DFT results

PBEsol predicts that NpSi₂ (space group #15) ((001) biaxial strain, ε = +3%) has a maximum distance from Np to its first-shell neighbors of 3.064 Å and a strain along the (001) plane normal of -2.275 %.

PBEsol predicts that KNp₂Te₆ (space group #71) has a maximum distance from Np to its first-shell neighbors of 3.143 Å.